formula, symmetry, case, method, remark, E_surf [J/m^2]
ordered AgTe1.5S0.5, Cc, "(010) surface plane, thickness t = 18.1 Å", WC, doubtful: it includes the strain energy of another functional's geometry, 0.42
Sr2TeBr2, P-3m1, "(11-20) surface plane, thickness t = 7.1 Å", PET-MAD-S 1.6 (machine-learned potential), -, 0.51
ordered PbS0.2Se0.4Te0.4, I4mm, "(110) surface plane, thickness t = 8.8 Å", HISS, doubtful: it includes the strain energy of another functional's geometry, 0.19
La4CSe3, P2/c, "(010) surface plane, thickness t = 8.4 Å", PBEsol, -, 0.79
Rb2LiAlH6, Fm-3m, "(110) surface plane, thickness t = 11.3 Å", PBEsol, -, 0.40
NbAuAl, P-6m2, "(11-20) surface plane, thickness t = 6.6 Å", HSE12s, doubtful: it includes the strain energy of another functional's geometry, 1.87
Zn5Se3Te2, R3m, "(11-20) surface, 8.2 Å film", Stillinger-Weber (force field), -, 0.80
AlB2PAs2, Imm2, "(100) surface plane, thickness t = 3.5 Å", SCAN, doubtful: it includes the strain energy of another functional's geometry, 0.85